Compound & Space group & System & Theory & Remark & Result \\
\hline
tetragonal Nb$_2$Ti$_2$C$_3$N & I4/mmm & - & DFT-PBEsol & - & E$_{form}$ -1.04 eV per atom \\
monoclinic ordered Al$_{0.25}$In$_{0.5}$Ga$_{0.25}$N & Pm & - & PET-MAD-S 1.6 (machine-learned potential) & - & arithmetic mean of the Voigt and Reuss shear moduli 78.84 GPa; VRH Young's modulus 203.7 GPa; enthalpy of mixing ΔH$_{mix}$ from the Pm end members In$_3$GaN$_4$ and Al$_3$GaN$_4$ 74.69 meV atom⁻¹; Poisson's ratio ν$_H$ in the Hill approximation 0.292; theoretical Vickers hardness (H$_v$, empirical model) 11.90 GPa; v$_L$ (polycrystal) 6.667 km/s \\
rhombohedral BiSb$_7$Te$_{12}$ & R3m & - & PET-OMat-S+D3(BJ) (machine-learned potential) & - & average volume per atom 32.2 Å3/atom \\
Mg3Sc & - & (111) film, about 8 Å thick, with Pt for the outermost Mg & DFT-PBEsol & - & D(E) averaged from about 0.2 eV below to about 0.2 eV above E$_F$ 0.818 states/eV per atom \\
trigonal Na$_2$LiF$_3$ & P-3m1 & neutral vacancy on the F sublattice (next to 3 Li and 3 Na), 24-atom cell, from the pure elements & SevenNet-0 (machine-learned potential) & - & formation enthalpy 5.55 eV \\
PtNiTe2 & P-3m1 & neutral Te-on-Pt antisite, 36-atom cell & DFT-PBE & - & D(E) averaged from about 0.4 eV below to about 0.4 eV above E$_F$ 0.621 states/eV per atom \\
monoclinic Cr$_3$S$_4$ & C2/m & (001)-oriented surface, 10.4 Å film & PET-OMat-S (machine-learned potential) & not the ground state & specific surface energy 1.24 J/m2 \\
hexagonal ordered Mg$_{0.75}$Cd$_{0.25}$ & P6$_3$/mmc & (10-11)-oriented surface, 14.9 Å film & DFT-PBE & - & nearest-neighbor distance averaged over all atoms 3.078 Å; film thickness t from the outermost nuclear positions 14.51 Å; minimum interatomic distance 3.012 Å \\